Within PBEsol ΔSCF on r2SCAN+rVV10 geometries, a surface Al atom (bonded to F and 4 O, and to F of the adsorbate; 3.5 Å below the adsorbate-free surface's top heavy atom) beside reacted NF3 (split into NO (with O from the slab, with no bond to the surface) and 3 × F (on Al)) on a-Al2O3 (7.2 F/nm²) (adsorption density 0.90 nm⁻²) (remark: its lab check passed, but had no case like this; one small patch, and a learned potential made the glass; the surface is metastable, as it has a lower form; its calibration, in a metal, may not carry over; other products may be lower) is found to have a BE(Al 2p3/2) relative to E_vac of the surface prior to adsorption (single-line experimental calibration) of 81.34 eV.